Calculations on a (100)-oriented CrSmB4 surface (Pbam, orthorhombic) (outermost layer B, subsurface B and SmCrB) with r2SCAN meta-GGA yield a B surface-atom displacement along the outward normal, referenced to the slab center of -0.36 Å. Calculations on the (100) surface plane of natalyite (VNaSi2O6) (outermost layer a half layer of NaV, subsurface O) with r²SCAN+U yield a Na surface-atom displacement along the outward normal, referenced to the slab center of -0.09 Å and a V surface-atom displacement along the outward normal, referenced to the slab center of -1.13 Å. With r2SCAN meta-GGA, we obtain for a (100)-oriented cubic perovskite NbSrO3 surface (Pm-3m, cubic) (outermost layer a half layer of SrO, subsurface NbO2) a Sr surface-atom displacement along the outward normal, referenced to the slab center of -0.29 Å and an O surface-atom displacement along the outward normal, referenced to the slab center of -0.10 Å. With r²SCAN+U, we obtain for a (20-1)-oriented Mn3Rb2O4 surface (C2/c, monoclinic) (outermost layer O, subsurface MnO) an O surface-atom displacement along the outward normal, referenced to the slab center of -0.46 Å. Calculations on the (041) surface of Sr3Fe2O5 (Cmmm) (ending in half a plane of O over SrO) with r²SCAN+U yield an O surface-atom displacement along the outward normal, referenced to the slab center of -0.30 Å. With r²SCAN+rVV10, we obtain for the (11-1) surface of CsGaTe2 (C2/c) (ending in Cs over Te and Cs2Te2) a Cs surface-atom displacement along the outward normal, referenced to the slab center of 0.38 Å. With r2SCAN meta-GGA, we obtain for a (100)-oriented Al2Pd3Mg surface (P4/mmm, tetragonal) (outermost layer a half layer of MgAl2, subsurface 3 Pd) a Mg surface-atom displacement along the outward normal, referenced to the slab center of -0.17 Å and an Al surface-atom displacement along the outward normal, referenced to the slab center of -0.32 Å. Calculations on a (001)-oriented PdNiLaSi2 surface (I-4m2, tetragonal) (outermost layer a half layer of La, subsurface Si) with r2SCAN meta-GGA yield a La surface-atom displacement along the outward normal, referenced to the slab center of -0.26 Å. Calculations on a (210)-oriented cubic perovskite HgCsF3 surface (outermost layer a half layer of CsF, subsurface HgF2) with r2SCAN meta-GGA yield a Cs surface-atom displacement along the outward normal, referenced to the slab center of -0.24 Å and a F surface-atom displacement along the outward normal, referenced to the slab center of -0.19 Å. With r2SCAN meta-GGA, we obtain for a (110)-oriented beta-Al2Ca3N4 surface (outermost layer Ca, subsurface N) a Ca surface-atom displacement along the outward normal, referenced to the slab center of -0.02 Å. With r2SCAN meta-GGA, we obtain for the (001) surface of CrNiP (Pnma) (ending in Cr over P) a Cr surface-atom displacement along the outward normal, referenced to the slab center of -0.03 Å. Calculations on a (101)-oriented IrSmSb surface (Pnma, orthorhombic) (outermost layer Sm, subsurface SmIr) with r2SCAN meta-GGA yield a Sm surface-atom displacement along the outward normal, referenced to the slab center of -0.22 Å.